DFT results

monoclinic Cr2CoNi3 (P2/c)
functional: r2SCAN
cell volume per atom: 11.3 Å³/atom

rhombohedral Mg6RhGa12 (R-3)
functional: r2SCAN
number of 4d electrons per rhodium atom in filled states: 8.5
occupied Rh 4d band centre relative to EF: -3.20 eV
number of 4s electrons per gallium atom in filled states: 1.3
occupied Ga 4s band centre relative to EF: -6.30 eV
number of 4p electrons per gallium atom in filled states: 2.4
occupied Ga 4p band centre relative to EF: -3.75 eV

rhombohedral Tm6ReO12 (R-3)
functional: r2SCAN
ab-plane effective electron mass: 5.0 m0
c-axis electron effective mass: 3.4 m0

orthorhombic NbAlB4 (Immm)
functional: r2SCAN
average interband dielectric loss factor ε″ over the 800–2500 nm band: 27

tetragonal Ba2Sc2Sb2S (I4/mmm)
functional: r²SCAN+rVV10
Ba 5d partial density of states at the Fermi level per eV per Ba atom: 1.31
Sc 3d partial density of states at the Fermi level per eV per Sc atom: 1.55
Sb 5s partial density of states at the Fermi level per eV per Sb atom: 0.011
Sb 5p partial density of states at the Fermi level per eV per Sb atom: 0.10
S 3p partial density of states at the Fermi level per eV per S atom: 0.061

trigonal RbIn2GaI8 (P-3)
functional: r²SCAN+rVV10
ΔHf: -0.74 eV atom⁻¹

orthorhombic CaPd2Ga5 (Immm)
functional: r2SCAN
electronic DOS at the Fermi energy: 0.26 per eV per atom

tetragonal Cs2NaLiTe2 (P-4m2)
functional: r²SCAN+rVV10
electron DOS mass mde: 0.69 m0
conduction band effective density of states Nc at 300 K: 1.5e+19 cm^-3
energy difference between the first and second conduction bands: 0.05 eV
effective mass of a hole (m*h): 1.3 m0
density-of-states mass md* for holes: 2.2 m0
effective density of states at the valence band edge at 300 K: 8.4e+19 cm^-3

tetragonal VCo3Pt12 (P4/mmm)
functional: r2SCAN
Drude plasma frequency: 4.34 eV
root mean square (RMS) electron velocity on the Fermi surface: 3.39 ×10⁵ m/s
interconnect figure of merit ρλ: 9.89 ×10⁻¹⁶ Ω m²
minimum plasma energy ħω_p: 3.59 eV
maximum plasma frequency: 4.67 eV
ρ0λ along the best axis: 8.71 ×10⁻¹⁶ Ω m²

As3P (Cmcm)
functional: r2SCAN
crystal density: 5.08 g/cc

Bi (Pnma)
functional: r²SCAN+rVV10
distance between nearest bismuth atoms: 3.06 Å

tetragonal La2Pt3AuSi4 (P-4m2)
functional: r2SCAN
lanthanum electric field gradient (Vzz): 3.27 ×10²¹ V/m²
EFG asymmetry parameter η at the La site: 0.53
La quadrupolar coupling constant CQ (absolute value): 16.3 MHz
max. NQR freq. (La): 3.39 MHz

tetragonal Cr5B2P (I4/mcm)
functional: r2SCAN
distance between nearest boron atoms: 1.84 Å
minimum Cr–B interatomic distance: 2.17 Å
minimum Cr–P interatomic distance: 2.37 Å

PuPb2 (I41/amd)
functional: r2SCAN
minimum Pu–Pb interatomic distance: 3.30 Å
distance between nearest lead atoms: 3.33 Å

CaAuGa (P-6m2)
functional: r2SCAN
absorption cross section per unit volume of a small sphere in water from 400 to 700 nm: 27 μm²/μm³
absorption cross section per unit volume of a small sphere in water from 700 to 1350 nm: 5.0 μm²/μm³

Y2SeF4 (R-3m)
functional: r2SCAN
rigidity modulus: 49.7 GPa
E: 131 GPa
lateral contraction ratio ν: 0.31
crystal density: 5.52 g/cc
bulk modulus B: 115 GPa
elastic anisotropy index Aᵁ: 0.90

orthorhombic BaSn2O3 (Pnn2)
functional: r2SCAN
number of 2p electrons per oxygen atom in filled states: 5.1
O 2p-band center vs. VBM (occupied states): -3.48 eV

monoclinic BaTi2O5 (C2/m)
functional: r2SCAN
hole effective mass along [010]: 1.9 m0
hole mass parallel to the c-axis: 6.2 m0

Nd2Si2O7 (P21/c)
functional: r2SCAN
ΔHf: -3.45 eV atom⁻¹

La2Fe2Ge2N (C2/m)
functional: r2SCAN
germanium electric field gradient (Vzz): 8.11 ×10²¹ V/m²
EFG asymmetry parameter η at the Ge site: 0.15
Ge quadrupolar coupling constant CQ (absolute value): 38.4 MHz
max. NQR freq. (Ge): 6.40 MHz
nitrogen electric field gradient (Vzz): -0.82 ×10²¹ V/m²
EFG asymmetry parameter η at the N site: 0.27

orthorhombic Y7Rh2Te2 (Imm2)
functional: r2SCAN
interband part of Im ε(ω) at a photon energy of 0.5 eV: 50
interband part of Im ε(ω) at a photon energy of 0.75 eV: 36
interband part of Im ε(ω) at a photon energy of 1 eV: 32
interband part of Im ε(ω) at a photon energy of 1.25 eV: 25
interband part of Im ε(ω) at a photon energy of 1.5 eV: 17
interband part of Im ε(ω) at a photon energy of 2 eV: 11

cubic WP2O7 (Pa-3)
functional: r²SCAN+U
electron effective mass: 3.30 m0

tetragonal Mg4Au3Ga (P4/mmm)
functional: r2SCAN
perceptual lightness L*: 95
a* value: -2
b* value: 4
chroma in the CIE L*a*b* colour space: 4

cubic Sc2Ru3Sn5 (I-43m)
functional: r2SCAN
unscreened free-carrier plasma energy ħω_p: 2.62 eV
lowest bulk plasmon energy: 15.25 eV
solar absorptivity of the opaque material: 52 %
daylight transmittance of a 10 nm film: 19 %
average interband dielectric loss factor ε″ over the 800–2500 nm band: 14